r²SCAN predicts that an In atom (bonded to 5 O; 3.62 Å from the defect) at an O vacancy holding two H (charge 0; as two H on metals; the missing O was bonded to 4 Zn; nearest metals Zn at 1.9 Å, Zn at 1.9 Å, Zn at 2.3 Å, Zn at 2.4 Å and Zn at 3.1 Å) in amorphous In-Zn oxide (In:Zn = 1:5) (remark: such values missed their lab check, which had only other elements; a learned potential made the glass) has a C_Q(¹¹⁵In) of 144 MHz and a quadrupolar asymmetry parameter η_Q of 0.38.

HSE06 on r²SCAN geometries predicts that an In atom (bonded to 5 O and 1 H; to 6 O without the defect; 2.30 Å from the defect) at an O vacancy holding one H (charge +1; as H on metal; the missing O was bonded to 3 In and 1 Ga; nearest metals Ga at 1.9 Å, In at 2.3 Å, In at 2.5 Å, In at 2.8 Å and In at 3.5 Å) in amorphous In-Ga-Zn-O (In:Ga:Zn = 10:1:1) (remark: such values missed their lab check, which had only other elements; a learned potential made the glass) has a C_Q(¹¹⁵In) of -397 MHz.

LAK on r²SCAN geometries gives an In atom (bonded to 6 O; 2.65 Å from the defect) at interstitial H (charge -1; as H on metal; nearest metals In at 1.9 Å, In at 2.0 Å, In at 2.7 Å, In at 2.9 Å and In at 3.5 Å) in amorphous In-Ga-Zn-O (In:Ga:Zn = 4:1:1) (remark: such values missed their lab check, which had only other elements; a learned potential made the glass; usually not the lowest form at this charge) a C_Q(¹¹⁵In) of 93 MHz.

r²SCAN gives an In atom (with a share of the trapped electrons; neighbours O at 2.08, 2.11 and 2.14 Å; nearest metal In at 2.76 Å; 1.56 Å from the defect) at an O vacancy with one H 3.6 Å away (charge -1; as H on metal; the missing O was bonded to 2 In and 1 Zn; the metals nearest to the vacant site are In at 1.6 Å, In at 2.1 Å, In at 2.2 Å, Zn at 2.6 Å and Zn at 3.1 Å) in amorphous In-Ga-Zn-O (In:Ga:Zn = 3:1:1) (remark: such values missed their lab check, which had only other elements; a learned potential made the glass; it may ionize in a larger cell; metals trap two of the electrons, and in HSE06 such forms are almost never as stable as charge +1) a C_Q(¹¹⁵In) of 284 MHz and a quadrupolar asymmetry parameter η_Q of 0.70.